First-principles data

Task: estimate the r²SCAN molecular dynamics result for the recoil ejection of HfF4 from the surface of fluorinated monoclinic HfO2(-111), with 18.3 F per nm², then modified (O replaced by 2 F: 2.3 per nm²) (kick along the outward normal to the group HfF4 as a whole with ligands that it shared with its neighbours, which has 3 Hf-F and 2 F-Hf bonds to the surface and whose Hf lies 1.52 Å below the highest atom, 1.31 nm² cell at 0 K, one trajectory after a recoil of 10.42 eV) (remark: may be off, as the trajectory didn't conserve energy well).
Answer: rise of the HfF4 (at 286.74 fs) 3.51 Å, rise of the HfF4 (at 398.74 fs) 4.01 Å and rise of the HfF4 (at 436.27 fs) 4.50 Å